Calculated properties

Formula	Space group	Functional	Result
chalcopyrite AgGaSe2	-	r2SCAN	in-plane electron effective mass m*_ab 0.12 m₀; electron effective mass along the c axis 0.10 m₀
SrLaMnWO6	No. 82	r2SCAN+U	in-plane electron effective mass m*_ab 2.9 m₀; electron effective mass along the c axis 2.9 m₀
Ca2Pb	No. 62	r2SCAN	electron effective mass m_e* along the b direction 0.16 m₀; electron effective mass along the c axis 0.55 m₀; electron effective mass along the a axis 0.72 m₀
SrZnF5	C2/c	r2SCAN	electron mass 4° off the c-axis 18 m₀; effective mass of conduction electrons along a direction inclined 4° to the reciprocal lattice vector a* 24 m₀; electron effective mass m_e* along the b direction 35 m₀
Zn2GeF8	No. 12	r2SCAN	effective mass of electrons at an angle of 15° to the crystallographic a axis 0.45 m₀; electron effective mass m_e* along the b direction 0.48 m₀; electron effective mass at 15° from the normal to the ab plane 0.54 m₀
ScSAt	Pmmn	r2SCAN+rVV10	electron effective mass m_e* along the b direction 0.72 m₀; electron effective mass along the c axis 3.6 m₀; electron effective mass along the a axis 5.6 m₀
K2AmTe3O12	No. 166	r2SCAN	in-plane electron effective mass m*_ab 6.9 m₀; electron effective mass along the c axis 4.2 m₀
ordered MnTe0.75Se0.25	No. 187	r2SCAN	in-plane electron effective mass m*_ab 0.63 m₀; electron effective mass along the c axis 4.8 m₀